Computed values

Crystal; Case; Method; Remark; Result
α-cristobalite SiO2(101) surface with 4.9 single silanol groups per nm²; "O atom (in C4H10AlO4; bonded to C and O; accepting an H bond from O) of the adsorbed product of the step O-AlMe(OiPr)* + O3 → O-Al(OiPr)(OOOMe)* (earlier: AlMe2(OiPr) monomer binds at O-H and loses Me as CH4), 0.61 nm⁻² coverage"; r²SCAN ΔSCF on r²SCAN+rVV10 geometries; "its lab check passed, but had no case like this; the product may have lower forms; less sure, as electrons probably drifted into a level that the hole pulls down"; "core-level O 1s binding energy (from the vacuum level of the adsorbate-free surface, calibrated to one measured line) 539.64 eV; core-level O 1s binding-energy shift (relative to the substrate's own line) 1.67 eV; final-state (screening) part of the O 1s shift (relative to the substrate's own line) -0.67 eV"
bare α-Al2O3 (0001) substrate; O atom (bonded to C and Ti) of intact adsorbed Ti(OiPr)4, 0.73 nm⁻² coverage; HSE06 ΔSCF on r²SCAN+rVV10 geometries; its lab check passed, but had no case like this; "core-level O 1s binding energy (from the vacuum level of the adsorbate-free surface, calibrated to one measured line) 536.23 eV; core-level O 1s binding-energy shift (relative to the substrate's own line) 0.99 eV"
hydroxylated (-111) face of monoclinic-phase HfO2 bearing 2.3 terminal and 2.3 bridging OH groups per square nanometer; "surface O atom (bonded to Hf, and to Hf of the adsorbate; 0.3 Å above the adsorbate-free surface's top heavy atom) beside the adsorbed product of the step O-H* + O-Hf(C5H5)(NMe2)2* → (O)2Hf(C5H5)(NMe2)* + HNMe2 (earlier: HfCp(NMe2)3 binds at O-H and loses NMe2 as HNMe2), 0.76 nm⁻² coverage"; PBEsol ΔSCF on r²SCAN+rVV10 geometries; "its lab check passed, but had no case like this; the product may have lower forms"; "core-level O 1s binding energy (from the vacuum level of the adsorbate-free surface, calibrated to one measured line) 534.17 eV; core-level O 1s binding-energy shift (relative to the substrate's own line) -1.17 eV"